{"formula": "(010) Ca2NiC2 surface", "sg": "P-3m1", "case": "film 4.4 angstroms in thickness", "xc": "r2SCAN", "vacuum work function [eV]": 3.05}
{"formula": "(001) La3GeS2 surface", "sg": "Immm", "case": "film 12.5 angstroms in thickness", "xc": "PBEsol", "vacuum work function [eV]": 2.30}
{"formula": "(100) Pt5Zn2Al surface", "sg": "Pbam", "case": "film 10.8 angstroms in thickness", "xc": "r2SCAN", "vacuum work function [eV]": 4.93}
{"formula": "(001) Sc2SbSe surface", "sg": "Pmmn", "case": "film 20.7 angstroms in thickness", "xc": "r2SCAN", "vacuum work function [eV]": 4.53}
{"formula": "LaCu2SnSb", "sg": "P4/nmm", "case": "(110) surface, 4.4 Å film", "xc": "r2SCAN+SOC", "remark": "doubtful: the cells may differ in a second way, such as a distortion that only some of them made, so their differences needn't come from the stated change", "vacuum work function [eV]": 4.05}
{"formula": "Hf2Si", "sg": "P-62m", "case": "(10-10) surface, 6.3 Å film", "xc": "PBEsol", "vacuum work function [eV]": 4.02}
{"formula": "FeGa2Al6", "case": "(10-10) film, about 12 Å thick (on the ordered crystal's own axes), with Zr for the outermost Al", "xc": "r2SCAN", "remark": "doubtful", "vacuum work function [eV]": 4.02}
{"formula": "Ti5WZn2", "sg": "I4/mmm", "case": "(100) surface, 11.3 Å film", "xc": "r2SCAN+SOC", "vacuum work function [eV]": 4.35}
{"formula": "ScAuAgGa", "case": "thin (110)-oriented layer, approximately 9 Å thick, with Cu on the outermost Ag sites", "xc": "r2SCAN", "vacuum work function [eV]": 3.95}
{"formula": "(11-20) CaYRh4Sn2 surface", "sg": "P-6m2", "case": "film 8.9 angstroms in thickness", "xc": "PBEsol", "vacuum work function [eV]": 4.03}
{"formula": "(11-20) SrGaSi surface", "sg": "P-6m2", "case": "film 10.4 angstroms in thickness", "xc": "HSE06", "vacuum work function [eV]": 3.71}
{"formula": "Sr4In2Ga", "sg": "R-3m", "case": "(10-11) surface, 9.5 Å film", "xc": "PBEsol", "vacuum work function [eV]": 2.79}
{"formula": "(11-20) Rh2Co3 surface", "sg": "R-3m", "case": "film 10.3 angstroms in thickness", "xc": "PBEsol", "vacuum work function [eV]": 4.55}
{"formula": "Ti4MnIr", "case": "thin (110)-oriented layer, approximately 8 Å thick, with Pt on the outermost Ir sites", "xc": "PBEsol", "vacuum work function [eV]": 4.33}
{"formula": "(001) BaPd4B surface", "sg": "Pnma", "case": "film 11.9 angstroms in thickness", "xc": "r2SCAN", "vacuum work function [eV]": 2.89}
{"formula": "(100) Ti5Te surface", "sg": "Cmmm", "case": "film 4.0 angstroms in thickness", "xc": "LDA", "vacuum work function [eV]": 3.85}